Computed values

Formula	Space group	Functional	Remark	Computed fundamental gap including spin–orbit effects [eV]	experimental value
La4BiAs2P	P2/m	HSE	-	0.00	-
AgSb2Sr2	C2/m	HSE	-	0.00	-
Au5Ca4Sn3	Cm	r²SCAN	-	0.00	-
CuMgPtSc	F-43m	r²SCAN	-	0.00	-
ordered Y2Sn0.5Ge0.5Se	I-4m2	r2SCAN+rVV10	-	0.00	-
EuAuSn	Imm2	r²SCAN	-	0.00	-
U2NpHfN4	P2/m	r²SCAN	-	0.00	-
BiCa4Ge	C2/c	r²SCAN	-	0.00	-
Co2NiW	I4/mmm	r²SCAN	-	0.00	-
Bi3InS8Tl4	R-3m	r2SCAN+rVV10	-	0.19	-
CsTl2Br4	Cmcm	r2SCAN+rVV10	-	0.00	-
LaSc2Te4	Cmcm	HSE	-	0.00	-
Au4Sc2SnZn	R-3m	r²SCAN	-	0.00	-
Ag2Ca3Ir	Cmmm	r²SCAN	-	0.00	-
Cs2NaPbP2	Ibam	HSE	-	0.00	-
PdSTe	P3m1	HSE	-	0.00	-
HfMo2	Fd-3m	r²SCAN	-	0.00	HfMo2 (Laves): band gap = 0 eV (a metal, no gap)
AgAu3Pd2	Fddd	r²SCAN	-	0.00	-
Au3Ge2Sb2	C2/m	r²SCAN	-	0.00	-
PdPtTe4	P2/m	HSE	-	0.00	-
As2BiSb3Sc6	C2/m	HSE	-	0.00	-
As5BiCa8	I-4	r2SCAN+rVV10	-	0.00	-
P2Sn	Pa-3	HSE	-	0.00	-
Hf3Ni2Sc	Pmc2_1	r²SCAN	-	0.00	-
Ga3HfIr2NiZr2	Amm2	r²SCAN	-	0.00	-
FeO6SnSr2	P4/mmm	r2SCAN+U	-	0.00	-
BaCuTe2	P4/nmm	HSE	-	0.00	-
Mg6MnPt5	Immm	r²SCAN	-	0.00	-
AlAuEr	Pnma	r²SCAN	4f levels left out	0.00	-
HfTiSi	P4/nmm	r²SCAN	-	0.00	-
Y8Pt3Se4S	R-3m	r²SCAN	-	0.00	-
AsRhSn	P2_1/c	HSE	-	0.00	-